Q: What does PET-OMAD-S (machine-learned potential) give for Ga3AsSb2 [Imm2] (-1.6% uniaxial strain along [100])?
A: The average volume per atom is 26.2 Å³/atom.

Task: estimate the DFT-PBEsol result for Sn2InLiO6 [Pmm2, #25] ((001) in-plane biaxial strain of -0.5%).
Answer: lattice parameter along the a axis 3.436 angstrom, unit cell dimension b 7.885 angstrom, unit-cell edge length c 5.063 angstrom, theoretical density 5.512 g/cc, average nearest-neighbor distance 2.001 angstrom and shortest bond length from O to its first coordination sphere 1.924 angstrom